## Li4CaN2 in I41/amd
PET-OMAD-S (machine-learned potential) results
Hill-averaged shear modulus GH: 39.84 GPa
aggregate Young's modulus Y (VRH): 97.85 GPa
elastic constant C11: 161.9 GPa
elastic constant C12: -2.35 GPa
elastic constant C13: 22.62 GPa
elastic constant C33: 130.1 GPa

## Mg6CdO7 in Immm
PET-OMAD-S (machine-learned potential) results
minimum optical phonon frequency ω_min at the Γ point (imaginary modes negative): 81.29 cm⁻¹
mean κ_lat (T = 300 K): 9.279 W/m·K
directionally averaged lattice thermal conductivity at 300 K without isotope scattering: 9.544 W/m·K

## MoRu₂Co in P4/mmm, keeping the TaRu₂Co lattice
r²SCAN results
mean nearest-neighbor separation: 2.680 Å
Mo-site bond length averaged over the 12 nearest neighbours: 2.681 Å

## Sr₆SnSiNF in F4̄3m
r²SCAN results
formation energy from the elements: -1.22 eV per atom

## LaAg3In2 in Cmmm
optB88-vdW results
DOS near EF (about ±0.2 eV): 0.474 states/eV per atom

## Y₂SnTe₄ in C2/m
PBEsol results
me*: 0.26 m_0

## SrIn₂I₄ in C2/m
r²SCAN results
hole effective mass (harmonic mean over directions): 1.042 m_0

## BaSiN₂ in I4̄2d
PBEsol results
remark: without LO-TO splitting
top zone-centre optical mode: 966 cm⁻¹

## W₆MoSn in Pm3̄
r²SCAN results
formation energy from the elements: 0.30 eV per atom

## Cs₃NaTe in Pm3̄m
PET-MAD-S 1.6 (machine-learned potential) results
formation energy from the elements: -0.63 eV per atom

## Bi2Sb2S3 in R-3m
LDA results
volume: 25.8 Å^3/atom

## LiIn5 in P4/mmm
PET-OMat-S (machine-learned potential) results
elastic constant C44: 8.67 GPa
isotropic Poisson ratio (VRH): 0.385
longitudinal acoustic velocity (polycrystalline average): 2.606 km/s
aggregate shear-wave velocity VS: 1.126 km/s
Debye temperature from elastic constants: 129.6 K